Calculations on the transition state of the gas-phase protolysis GeCl4 + PH3 → GeCl3PH2 + HCl (singlet path) with ωB97X-D3(BJ) yield an imaginary-mode wavenumber (magnitude) of 966 cm-1, a length of the extra chlorine-phosphorus bond connecting the two reaction partners of 2.82 Å, a MBO of the extra Cl–P bond between the two reactants of 0.23 and a Hirshfeld fragment charge (first reactant) of -0.36 e.
With B3LYP-D4/C-PCM, we obtain for the first transition state in the aqueous cleavage of the Ga-O bond of Ga(OH)2(H2O)-OZn(OH)(H2O)2 (a cluster model of an oxide of In, Ga, Zn or Sn, such as IGZO or ITO) by oxalic acid (3 further explicit waters, etchant at 1 mol/L, a path on which the metal first binds the new group; at this point: Ga-O forms) an abs(ν_imag) of 44 cm-1.
With ωB97X-D3(BJ), we obtain for the saddle point for the gas-phase Rh(CH3O)F5 + CH3OH → Rh(CH3O)2F4 + HF protonolysis reaction (doublet path) an imaginary-mode wavenumber (magnitude) of 693 cm-1, a Hirshfeld fragment charge (first reactant) of -0.16 e and a summed atomic spin populations Σρ_spin of the reactant 1 fragment of 1.02.
Calculations on the saddle point for the gas-phase SnClF3 + HF → SnF4 + HCl protonolysis reaction (singlet path) with ωB97X-D3(BJ) yield an imaginary-mode wavenumber (magnitude) of 623 cm-1 and a Hirshfeld fragment charge (first reactant) of 0.02 e.